GGA-PBEsol predicts that the ordered Ge$_{0.25}$Si$_{0.75}$(100) surface (C2/m) (6.3 Å film with H-terminated surfaces) has a surface energy relative to the bulk and H2 molecules of 0.226 J/m². r²SCAN gives the Si(111) surface (6.3 Å film with H-terminated surfaces) a surface energy relative to the bulk and H2 molecules of 0.119 J/m². GGA-PBEsol predicts that the 4H-Ge(0001) surface (6.6 Å film with H-terminated surfaces) has a surface energy relative to the bulk and H2 molecules of 0.288 J/m². GGA-PBE predicts that the SnSi$_2$(11$\bar{2}$0) surface (P3m1) (6.2 Å film with H-terminated surfaces) has a surface energy relative to the bulk and H2 molecules of 0.143 J/m². GGA-PBE predicts that the alpha-Sn(111) surface (7.5 Å film with H-terminated surfaces) (remark: doubtful: it includes the strain energy of another functional's geometry) has a surface energy relative to the bulk and H2 molecules of 0.327 J/m². GGA-PBEsol gives the SnGe$_2$(11$\bar{2}$0) surface (P3m1) (4.2 Å film with H-terminated surfaces) a surface energy relative to the bulk and H2 molecules of 0.345 J/m². AM05 predicts that the (001) surface of SiGe (C2/m) (13.4 Å film, hydrogen-capped) (remark: doubtful: it includes the strain energy of another functional's geometry) has a surface energy relative to the bulk and H2 molecules of 0.240 J/m². r²SCAN gives the ordered Si$_{0.5}$Ge$_{0.25}$Sn$_{0.25}$(11$\bar{2}$0) surface (P3m1) (4.1 Å film with H-terminated surfaces) (remark: doubtful: it includes the strain energy of another functional's geometry) a surface energy relative to the bulk and H2 molecules of 0.206 J/m². GGA-PBE predicts that the (110) facet of diamond (C) (5.0 Å film with H-terminated surfaces) has a surface energy relative to the bulk and H2 molecules of -0.805 J/m². GGA-PBE predicts that the ordered Si$_{0.5}$Sn$_{0.5}$(001) surface (Pmma) (18.1 Å film with H-terminated surfaces) (remark: doubtful: it includes the strain energy of another functional's geometry) has a surface energy relative to the bulk and H2 molecules of 0.708 J/m². PBEsol+D3(BJ) gives the 2H-SiC(10$\bar{1}$0) surface (5.4 Å film with H-terminated surfaces) (remark: doubtful: it includes the strain energy of another functional's geometry) a surface energy relative to the bulk and H2 molecules of 0.313 J/m². PET-OMat-S (machine-learned potential) predicts that the Sn$_2$SiGe$_3$(11$\bar{2}$0) surface (P3m1) (4.2 Å film with H-terminated surfaces) has a surface energy relative to the bulk and H2 molecules of 0.215 J/m². SevenNet-l3i5 (machine-learned potential) gives the SnSi$_2$Ge$_3$(010) surface (Imm2) (12.1 Å film with H-terminated surfaces) a surface energy relative to the bulk and H2 molecules of 0.299 J/m². GGA-PBE predicts that the (11-20) surface of SnSi3 (R3m) (12.2 Å film, hydrogen-capped) has a surface energy relative to the bulk and H2 molecules of 0.076 J/m². r2SCAN+D3(BJ)-ATM predicts that the ordered Sn$_{0.25}$Ge$_{0.75}$(11$\bar{2}$0) surface (R3m) (6.4 Å film with H-terminated surfaces) (remark: doubtful: it includes the strain energy of another functional's geometry) has a surface energy relative to the bulk and H2 molecules of 0.386 J/m². DFT-LDA gives the Si$_5$C(100) surface (I$\bar{4}$m2) (7.1 Å film with H-terminated surfaces) (remark: doubtful: it includes the strain energy of another functional's geometry) a surface energy relative to the bulk and H2 molecules of -0.558 J/m². WC gives the ordered Sn$_{0.25}$Si$_{0.25}$Ge$_{0.5}$(11$\bar{2}$0) surface (R3m) (4.1 Å film with H-terminated surfaces) a surface energy relative to the bulk and H2 molecules of 0.171 J/m². GGA-PBE gives the ordered Sn$_{0.5}$Ge$_{0.5}$(110) surface (F$\bar{4}$3m) (11.0 Å film with H-terminated surfaces) a surface energy relative to the bulk and H2 molecules of 0.419 J/m². r²SCAN predicts that the Ge$_2$Si(100) surface (C2/m) (17.8 Å film with H-terminated surfaces) has a surface energy relative to the bulk and H2 molecules of 0.256 J/m². r²SCAN predicts that the (11-20) surface of SnSi5 (P3m1) (6.0 Å film, hydrogen-capped) has a surface energy relative to the bulk and H2 molecules of 0.089 J/m². MACE-MPA-0 (machine-learned potential) gives the ordered Sn$_{0.5}$Ge$_{0.25}$Si$_{0.25}$(001) surface (C2/m) (22.5 Å film with H-terminated surfaces) a surface energy relative to the bulk and H2 molecules of 0.672 J/m².